Within HSE06, Al4Se3S [P3m1] is found to have a theoretical largest energy gap near the Fermi level of 1.858 eV and a theoretical gap between the highest occupied and lowest unoccupied levels of 1.858 eV.

Within LDA, ordered CdTe₀.₅Se₀.₅ [P4̄m2] is found to have a theoretical energy gap of 0.26 eV.

ordered Al₀.₅Ga₀.₅As [P3m1] was studied in GFN1-xTB (tight binding), where its maximum zone-centre phonon frequency ω_max of the modelled cell equals 321.3 cm^-1.

Neutral Sb on the Na site in cubic Na₃SbSe₄ (32-site supercell) was studied in PBEsol, where its mean radial shift ⟨Δr⟩ of the defect's first neighbours (negative if inward) equals 0.029 angstrom and its maximum atomic displacement in the host lattice equals 0.737 angstrom.

Within PET-OMat-S (machine-learned potential), IrCoGe₂ (iridium cobalt germanide) [P2₁] is found to have a lowest zone-center optical phonon frequency (negative if imaginary) of 79.78 cm^-1.

Al substituting for Co in Co3PdSi4 [R3] (1 in 12) was studied in PBEsol, where its lattice parameter along the a axis equals 6.389 angstrom, its cell length c equals 7.934 angstrom, its avg. dopant–NN distance (13 neighbors) equals 2.624 angstrom and its relative change in mean atomic volume equals 2.316 %.

C1 S1 Tl2 V1 [P6̄m2] was studied in PBE, where its lattice parameter along the a axis equals 3.526 angstrom and its cell length c equals 9.499 angstrom.

A (111)-oriented slab of Ag (~9 Å thick, outermost Ag replaced by Pd) was studied in WC, where its density of states within about 0.2 eV of the Fermi energy equals 0.541 states/eV per atom.

The (001) surface of PdNiSi₂ (palladium nickel silicide) [P2₁/m] (film 17.5 angstroms in thickness) was studied in r2SCAN (remark: doubtful: it includes the strain energy of another functional's geometry), where its surface formation energy equals 1.79 J/m2.

The (11-20) surface of PdInSn [P3m1] (3.4 Å film) was studied in r2SCAN, where its E_vac − E_F equals 4.27 eV.

An Al dopant on a Co site in fluorite-type CoSi₂ (1/8 substitution) was studied in r2SCAN, where its density of states within about 0.4 eV of the Fermi energy equals 0.233 states/eV per atom.

The (100) surface of Cs2SnBrCl5 [I4mm] (7.4 Å film) was studied in PBEsol, where its E_vac − E_CBM equals 4.41 eV.

Within PBEsol, the (101̄0) surface of Zr₂TiN₃ (zirconium titanium nitride) [P3̄m1] (film 10.9 angstroms in thickness) is found to have a surface formation energy of 2.86 J/m2.

The (11-20) surface of CdZnSe2 [R3m] (4.1 Å film) was studied in PET-OMAD-S (machine-learned potential), where its surface formation energy equals 0.28 J/m2.

Within HSE03, the (100) surface of As2 Ga3 N1 [I4̄m2] (film 7.6 angstroms in thickness) (remark: doubtful: the step to a band edge, which was taken from another method's bands, may not hold here) is found to have a theoretical energy gap of 0.00 eV.

A neutral Bi-on-Se antisite (next to 1 Bi and 5 Sb) in BiSb3Se2Te4 [P1] (30-atom cell, from the pure elements) was studied in RPBE+D3 (remark: doubtful: it includes the strain energy of another functional's geometry), where its ΔE_f equals 1.50 eV.